{"formula": "Zr5NbN6", "sg": "P-6m2", "xc": "AM05", "density of states within about 0.4 eV of the Fermi level [states/eV per atom]": 0.297}
{"formula": "monoclinic ordered Ba0.5Sr0.5Au2AgZn2", "sg": "C2/m, #12", "xc": "LDA", "density of states within about 0.4 eV of the Fermi level [states/eV per atom]": 0.370}
{"formula": "tetragonal Au3Pt", "sg": "P4/mmm, #123", "xc": "GGA-PBEsol", "density of states within about 0.4 eV of the Fermi level [states/eV per atom]": 0.457}
{"formula": "tetragonal ordered Hf0.5Zr0.5TaV2Ge2", "sg": "I4mm, #107", "xc": "GGA-PBEsol", "density of states within about 0.4 eV of the Fermi level [states/eV per atom]": 0.487}
{"formula": "orthorhombic AlGa2MgCa", "sg": "F222, #22", "xc": "r²SCAN", "density of states within about 0.4 eV of the Fermi level [states/eV per atom]": 0.235}
{"formula": "orthorhombic In4NAs3", "sg": "Pmm2, #25", "xc": "r²SCAN", "density of states within about 0.4 eV of the Fermi level [states/eV per atom]": 0.047}
{"formula": "δ-WN", "sg": "P-6m2", "experiment": "WN (phase not stated): Young's modulus = 390 GPa (single crystal)", "xc": "GGA-PBEsol", "density of states within about 0.4 eV of the Fermi level [states/eV per atom]": 0.500, "shear modulus (Hill average) [GPa]": 176.3, "Young's modulus (Hill average) [GPa]": 462.4, "elastic constant C11 [GPa]": 685.4, "elastic constant C12 [GPa]": 208.2, "elastic constant C13 [GPa]": 292.0}
{"formula": "tetragonal In4AuCuSc6", "sg": "I4/mmm, #139", "xc": "SG4", "density of states within about 0.4 eV of the Fermi level [states/eV per atom]": 0.826}
{"formula": "orthorhombic PtPdRu2O8", "sg": "Immm, #71", "xc": "HSE", "density of states within about 0.4 eV of the Fermi level [states/eV per atom]": 0.257}
{"formula": "tetragonal NiRh2LaB", "sg": "P4/mmm, #123", "xc": "r²SCAN-L", "density of states within about 0.4 eV of the Fermi level [states/eV per atom]": 0.252}
{"formula": "rhombohedral TaVZr2", "sg": "R-3m, #166", "xc": "PBEsol+SOC", "remark": "not the ground state", "density of states within about 0.4 eV of the Fermi level [states/eV per atom]": 1.617, "largest spin moment on one atom [μB]": 1.524, "largest orbital moment on one atom, in size [μB]": 0.055}
{"formula": "MnPtO4", "sg": "I41md", "xc": "vdW-DF-C09", "remark": "not the ground state", "density of states within about 0.4 eV of the Fermi level [states/eV per atom]": 0.400, "spin polarisation near the Fermi level [%]": 28.33, "largest spin moment on one atom [μB]": 2.442}
{"formula": "cubic CrS2", "sg": "Pa-3, #205", "xc": "GGA-PBEsol", "density of states within about 0.4 eV of the Fermi level [states/eV per atom]": 0.319, "spin polarisation near the Fermi level [%]": -80.27, "largest spin moment on one atom [μB]": 2.183}
{"formula": "hexagonal AlMg3B8", "sg": "P6/mmm, #191", "xc": "LDA", "density of states within about 0.4 eV of the Fermi level [states/eV per atom]": 0.179}
{"formula": "orthorhombic ordered ZrMoAl0.75Ga0.25", "sg": "Amm2, #38", "xc": "HSE12+SOC", "density of states within about 0.4 eV of the Fermi level [states/eV per atom]": 0.378}
{"formula": "Li2CaLa3Co3Cu3", "sg": "C2", "xc": "r²SCAN", "density of states within about 0.4 eV of the Fermi level [states/eV per atom]": 0.619, "highest zone-centre vibration of the computed cell [cm⁻¹]": 311.4}